Calculated properties

elementary step HCOOH* + * → HCOO* + H* on Ru(10-11) by optB88-vdW//rev-vdW-DF2 (remark: not checked against measurements) -> reaction energy with each species adsorbed separately -1.08 eV
pristine monoclinic HfO2(-111), intact adsorbed TiCl4, coverage 0.76 per nm² by r²SCAN on r²SCAN+rVV10 geometries -> change in the vacuum energy level from the adsorbate-free to the adsorbate-covered surface 0.41 eV
amorphous Si3N4 with surface densities of 4.3 NH2 and 4.3 NH per nm², reaction N-H* + HfCp2Cl2 → N-Hf(C5H5)2Cl* + HCl (HfCp2Cl2 = dichlorobis(cyclopentadienyl)hafnium) at a full inhibitor layer of acetic acid (bound by AcOH + NH2* → C2H3O2* + NH3; 4.3 per nm²), less one molecule per cell,, 1.16 nm² cell, gas at 10 Pa by transition-state theory on ωB97M-V//r²SCAN+rVV10 (remark: not checked against measurements; its edge-sharing tetrahedra may be unusually reactive; one patch of a glass that a learned potential made; the slab has a lower form; with estimated vibrations) -> log10 of the forward rate constant from the adsorbed state (s⁻¹) at 250 °C -17.2
quartz (silica) in P3_221, Ge substituting for Si, in its lowest form at each charge by hybrid DFT (HSE06) (remark: not checked against measurements) -> ΔE_f (q = 0) at a hydrostatic volume change ΔV/V_0 = -1.5% 5 meV, ΔE_f (q = 0) at a hydrostatic volume change ΔV/V_0 = +1.5% -3 meV, ΔE_form (-2% biaxial strain, (001) plane, q = 0) 12 meV, ΔE_form (+2% biaxial strain, (001) plane, q = 0) -4 meV, formation enthalpy change of the defect in charge state 0 with uniaxial loading along [100] to -1% strain, preferred orientation -3 meV, formation enthalpy change of the defect in charge state 0 with uniaxial loading along [100] to +1% strain, preferred orientation -5 meV
single Ru interstitial in borosilicate glass containing four B per 15 Si atoms, charge -1, Fermi level at mid-gap, mean over cells' lowest sites by HSE06 on r²SCAN geometries (remark: not checked against measurements; the glass is a bond-switching model) -> formation energy with μ_Ru set to the energy of an isolated Ru atom 1.01 eV
a-InGaZnO (In:Ga:Zn = 4:1:1), O atom (bonded to 3 In and 1 Zn; 3.97 Å from the defect) at an O vacancy (charge +2; the missing O was bonded to 2 In, 1 Ga and 1 Zn; nearest metals Ga at 2.3 Å, In at 2.3 Å, In at 2.5 Å, Zn at 2.7 Å and In at 3.6 Å) by DFT (r2SCAN) (remark: such values missed their lab check; a learned potential made the glass; includes a lasting rearrangement of the glass) -> electric quadrupole coupling constant C_Q of the O-17 nucleus 1.41 MHz, asymmetry parameter η of the electric field gradient tensor 0.39
a-InGaZnO4, O atom (bonded to 1 In, 1 Ga and 1 Zn at 1.88 to 2.13 Å), defect-free, quenched sample 7 by HSE06 on r²SCAN geometries (remark: such values missed their lab check; a learned potential made the glass) -> electric quadrupole coupling constant C_Q of the O-17 nucleus 4.43 MHz
substitutional F on the O site in amorphous In-Zn-O (In:Zn = 1:2), at an O site originally bonded to Zn at 1.95 Å, Zn at 2.03 Å, In at 2.12 Å, In at 2.51 Å, Fermi level at the conduction band minimum, against ½F2 and ½O2 by DFT (r2SCAN) (remark: a learned potential made the glass; not checked against measurements; one site in one model) -> formation energy in charge state +1 -1.73 eV
tetragonal Ru2Al3 intermetallic in I4/mmm, O atoms randomly occupying interstitial sites, 6.0 per 100 lattice sites by DFT-PBEsol (remark: a cell changed shape, which a film might not allow) -> density ρ 6.78 g cm⁻³, volume change relative to the perfect crystal with the same number of lattice sites (uncertainty at least 0.5 percentage points) 4.6 %
the reaction Si2H6* + Cl* → SiH3SiH2* + HCl* on Mo(110) precovered with 5.3 Cl per nm², 1.12 nm² cell by rev-vdW-DF2 (remark: not checked against measurements; an adsorbate has partly split; it may split as it lands; the layer rearranges into a higher form than its reference, and a lower one may exist; an adsorbed state may be short-lived) -> reaction energy with each species adsorbed separately 1.95 eV
intermediate in the aqueous oxidation of the Si-Ge bond of SiH3-GeH3 (a cluster model of SiGe) by HO2⁻, 3 further explicit waters, etchant at 1 mol/L, multistep oxidation; at this point: adduct by B3LYP-D4/C-PCM -> interatomic distance r(Si-Ge) for the bond to the departing group 2.565 angstrom, d(Si–O) of the new bond 1.858 angstrom, entering group–reaction centre–leaving group bond angle 174 degrees
the gas-phase dissociative ionization e⁻ + GeF2(OH) → GeF2 + OH⁺ + 2 e⁻ by PBE0-D3(BJ)//ωB97X-D3(BJ) (remark: not checked against measurements) -> minimum energy thermochemically required for the reaction at 0 K 14.89 eV